DFT results

Compound	Space group	Case	Theory	Remark	E_strain [meV/atom]	Average in-plane stress (σxx + σyy)/2 (tensile > 0) [GPa]
Hg3ZnSeTe3	Pmm2	+2.4% biaxial strain in the (001) plane, other dimensions held	GAM	-	6.959	1.374
HfSnO₄ (hafnium tin oxide)	C2/c	under biaxial strain of -0.75% in the (100) plane	r2SCAN+SOC	-	1.735	-3.321
YSc₂InN₄ (yttrium scandium indium nitride)	P4mm	+2.25% (001) biaxial strain, out-of-plane dimension fixed	r2SCAN	-	15.82	8.753
MnAg₂AuS₄ (manganese silver gold sulfide)	I4̄2m	+1% (001) biaxial strain, out-of-plane dimension fixed	MACE-MPA-0 (machine-learned potential)	doubtful: it relaxed to a cell whose proportions differ from the given one's by over 8%	1.660	1.170